{"formula": "Al3As2Sb", "sg": "Pmn21, No. 31", "xc": "DFT-r2SCAN", "lattice parameter along the a axis [Å]": 4.132, "lattice parameter b [Å]": 12.44, "lattice parameter c [Å]": 5.818}
{"formula": "MgPb2GeSe3S", "sg": "Pmm2, No. 25", "xc": "DFT-HSE06", "lattice parameter along the a axis [Å]": 4.021, "lattice parameter b [Å]": 5.933, "lattice parameter c [Å]": 8.378, "ρ_calc [g/cm3]": 6.484, "nearest-neighbor distance averaged over all atoms [Å]": 2.765, "mean bond length at the S site for 6-fold coordination [Å]": 2.874}
{"formula": "Nb4Ti4Si5Ge3", "sg": "Pm, No. 6", "xc": "DFT-r2SCAN", "lattice parameter along the a axis [Å]": 8.830, "lattice parameter b [Å]": 3.588, "lattice parameter c [Å]": 8.859}
{"formula": "Sn4Ge2S3Te3", "sg": "Pm, No. 6", "case": "As_Te defect (next to 6 Sn), 1-in-6 replacement", "xc": "DFT-r2SCAN", "lattice parameter along the a axis [Å]": 7.128, "lattice parameter b [Å]": 4.124, "lattice parameter c [Å]": 10.94, "average bond length at the dopant site (6 nearest neighbors) [Å]": 2.957, "atomic volume change ΔΩ/Ω0 [%]": -4.221}
{"formula": "RuAsSe", "sg": "P21, No. 4", "xc": "DFT-r2SCAN", "lattice parameter along the a axis [Å]": 6.120, "lattice parameter b [Å]": 6.090, "lattice parameter c [Å]": 6.200}
{"formula": "Cu5Ag", "sg": "P4/mmm, No. 123", "xc": "DFT-r2SCAN", "lattice parameter along the a axis [Å]": 2.675, "lattice parameter c [Å]": 10.46, "ρ_calc [g/cm3]": 9.449, "nearest-neighbor distance averaged over all atoms [Å]": 2.525, "mean bond length at the Ag site for 12-fold coordination [Å]": 2.713}
{"formula": "Sc5In3N8", "sg": "R3m", "case": "Al substituting for In (site 1 of 3), 1 in 9", "xc": "DFT-r2SCAN", "lattice parameter along the a axis [Å]": 3.218, "lattice parameter c [Å]": 62.48, "average bond length at the dopant site (6 nearest neighbors) [Å]": 2.152, "atomic volume change ΔΩ/Ω0 [%]": -1.435}
{"formula": "silver chloride", "sg": "R3m, No. 160", "case": "Zn_Ag defect (site 1 of 4), 1-in-16 replacement", "xc": "DFT-PBEsol", "lattice parameter along the a axis [Å]": 4.131, "lattice parameter c [Å]": 40.85, "average bond length at the dopant site (4 nearest neighbors) [Å]": 2.305, "atomic volume change ΔΩ/Ω0 [%]": -1.292}
{"formula": "PdHfSb", "sg": "Pnma, No. 62", "case": "Bi_Sb defect, 1-in-8 replacement", "xc": "DFT-r2SCAN", "lattice parameter along the a axis [Å]": 6.604, "lattice parameter b [Å]": 4.446, "lattice parameter c [Å]": 7.969, "average bond length at the dopant site (9 nearest neighbors) [Å]": 2.926, "atomic volume change ΔΩ/Ω0 [%]": 0.871}
{"formula": "chalcopyrite cadmium silicon arsenide", "sg": "I-42d, No. 122", "case": "Se_Cd defect, 1-in-10 replacement", "xc": "DFT-HSE06", "lattice parameter along the a axis [Å]": 5.972, "lattice parameter c [Å]": 10.79, "average bond length at the dopant site (4 nearest neighbors) [Å]": 2.755, "atomic volume change ΔΩ/Ω0 [%]": 0.217}
{"formula": "scandium vanadate", "sg": "C2/c, No. 15", "xc": "DFT-r2SCAN", "lattice parameter along the a axis [Å]": 6.875, "lattice parameter b [Å]": 10.63, "lattice parameter c [Å]": 4.863}
{"formula": "RbLi2BiCl6", "sg": "R-3", "xc": "DFT-HSE06", "lattice parameter along the a axis [Å]": 6.671, "lattice parameter c [Å]": 23.75}
{"formula": "gamma-MoC", "sg": "P-6m2", "case": "Pb substituting for Mo, 1 in 18", "xc": "DFT-r2SCAN", "lattice parameter along the a axis [Å]": 2.943, "lattice parameter c [Å]": 2.832, "average bond length at the dopant site (6 nearest neighbors) [Å]": 2.406, "atomic volume change ΔΩ/Ω0 [%]": 2.323}
{"formula": "YNaPO4F", "sg": "C2/m, No. 12", "case": "Hf_Y defect, 1-in-4 replacement", "xc": "DFT-r2SCAN", "lattice parameter along the a axis [Å]": 8.887, "lattice parameter b [Å]": 6.911, "lattice parameter c [Å]": 6.423, "average bond length at the dopant site (8 nearest neighbors) [Å]": 2.275, "atomic volume change ΔΩ/Ω0 [%]": -1.483}
{"formula": "La6OsI10", "sg": "P-1", "xc": "DFT-HSE06", "lattice parameter along the a axis [Å]": 8.196, "lattice parameter b [Å]": 10.00, "lattice parameter c [Å]": 10.35}
{"formula": "SrCaSi4", "sg": "I-4m2", "lab value": "SrCaSi4 (P-3m1): density = 2.93 g/cm³ (directly measured density)", "xc": "DFT-r2SCAN", "lattice parameter along the a axis [Å]": 4.357, "lattice parameter c [Å]": 13.66, "ρ_calc [g/cm3]": 3.073, "nearest-neighbor distance averaged over all atoms [Å]": 2.586, "minimum atomic pair distance r_min [Å]": 2.279}
{"formula": "cubic dititanium carbide", "case": "Ba_Ti defect, 12.5% Ba doping", "xc": "DFT-r2SCAN", "lattice parameter along the a axis [Å]": 8.897, "average bond length at the dopant site (3 nearest neighbors) [Å]": 2.749, "atomic volume change ΔΩ/Ω0 [%]": 9.838}
{"formula": "Ni3IrB2", "sg": "C2/m, No. 12", "xc": "DFT-r2SCAN", "lattice parameter along the a axis [Å]": 11.64, "lattice parameter b [Å]": 3.512, "lattice parameter c [Å]": 6.042, "ρ_calc [g/cm3]": 10.63, "nearest-neighbor distance averaged over all atoms [Å]": 2.077, "lattice angle β of the conventional cell [°]": 99.30}
{"formula": "GaInSb2", "sg": "P3m1, No. 156", "xc": "DFT-r2SCAN", "lattice parameter along the a axis [Å]": 4.472, "lattice parameter c [Å]": 7.400, "ρ_calc [g/cm3]": 5.545, "nearest-neighbor distance averaged over all atoms [Å]": 2.710, "mean bond length at the Ga site for 4-fold coordination [Å]": 2.704}
{"formula": "CsLiCd3O4", "sg": "Cm", "xc": "DFT-PBEsol", "lattice parameter along the a axis [Å]": 12.09, "lattice parameter b [Å]": 3.749, "lattice parameter c [Å]": 8.547, "ρ_calc [g/cm3]": 6.349, "nearest-neighbor distance averaged over all atoms [Å]": 2.194, "lattice angle β of the conventional cell [°]": 133.0}
{"formula": "Ti5HfN6", "sg": "P4/mmm, No. 123", "xc": "DFT-r2SCAN", "lattice parameter along the a axis [Å]": 3.039, "lattice parameter c [Å]": 12.89}
{"formula": "CuRh3", "sg": "I4/mmm, No. 139", "case": "Li_Cu defect, 1-in-8 replacement", "xc": "DFT-r2SCAN", "lattice parameter along the a axis [Å]": 3.741, "lattice parameter c [Å]": 7.558, "average bond length at the dopant site (12 nearest neighbors) [Å]": 2.650, "atomic volume change ΔΩ/Ω0 [%]": -0.150}
{"formula": "PtRh3Y4", "sg": "P4/mmm, No. 123", "case": "Pd_Pt defect, 1-in-4 replacement", "xc": "DFT-r2SCAN", "lattice parameter along the a axis [Å]": 4.846, "lattice parameter c [Å]": 6.898, "average bond length at the dopant site (8 nearest neighbors) [Å]": 2.992, "atomic volume change ΔΩ/Ω0 [%]": 0.075}
{"formula": "CaSb2S4", "sg": "P1", "case": "Bi substituting for Sb (site 3 of 4), 1 in 8", "xc": "DFT-PBEsol", "lattice parameter along the a axis [Å]": 7.392, "lattice parameter b [Å]": 7.498, "lattice parameter c [Å]": 7.669, "average bond length at the dopant site (6 nearest neighbors) [Å]": 2.831, "atomic volume change ΔΩ/Ω0 [%]": 1.374}